Computed values

amorphous SiYCaO$_{x}$ (Si:Y:Ca = 52:38:10)
functional: r²SCAN
remark: a learned potential made the glass
low-frequency dielectric constant: 10.2

amorphous Al51Si49 oxynitride with 43% N
functional: r²SCAN
remark: a learned potential made the glass
low-frequency dielectric constant: 7.41

amorphous Si62Y22Al16 oxynitride with 25% N
functional: r²SCAN
remark: a learned potential made the glass
low-frequency dielectric constant: 8.87

amorphous TiTaZrO$_{x}$ (Ti:Ta:Zr = 50:25:25)
functional: r²SCAN
remark: a learned potential made the glass
low-frequency dielectric constant: 23.3

amorphous ZnGeO$_{x}$ (Zn:Ge = 74:26)
functional: r²SCAN
remark: a learned potential made the glass
low-frequency dielectric constant: 11.1

amorphous Ge32As16Te40Se12
functional: r²SCAN
remark: a learned potential made the glass
low-frequency dielectric constant: 19.0

amorphous Ge–Sb–S (35 at.% Ge, 15 at.% Sb and 50 at.% S)
functional: r²SCAN
remark: a learned potential made the glass
low-frequency dielectric constant: 14.9

amorphous HfZrTaO$_{x}$ (Hf:Zr:Ta = 58:36:6)
functional: r²SCAN
remark: a learned potential made the glass
low-frequency dielectric constant: 20.7

amorphous Ge–Si–Sb–S (50 at.% Ge, 11 at.% Si, 9 at.% Sb and 30 at.% S)
functional: r²SCAN
remark: a learned potential made the glass
low-frequency dielectric constant: 17.3

amorphous Ga–Ge–Sb–Te (10 at.% Ga, 18 at.% Ge, 15 at.% Sb and 57 at.% Te)
functional: r²SCAN
remark: a learned potential made the glass
low-frequency dielectric constant: 27.7

amorphous Ta76La24 oxide
functional: r²SCAN
remark: a learned potential made the glass
low-frequency dielectric constant: 21.1

amorphous Si63Sr37 oxynitride with 35% N
functional: r²SCAN
remark: a learned potential made the glass
low-frequency dielectric constant: 10.4

amorphous Ge–Te–Se (31 at.% Ge, 19 at.% Te and 50 at.% Se)
functional: r²SCAN
remark: a learned potential made the glass
low-frequency dielectric constant: 11.4

amorphous Si50La35Zr15 oxynitride with 8% N
functional: r²SCAN
remark: a learned potential made the glass
low-frequency dielectric constant: 14.4

amorphous Ti87Bi8Zr5 oxide
functional: r²SCAN
remark: a learned potential made the glass
low-frequency dielectric constant: 32.7

amorphous Sb–Se–S (40 at.% Sb, 23 at.% Se and 37 at.% S)
functional: r²SCAN
remark: a learned potential made the glass
low-frequency dielectric constant: 24.2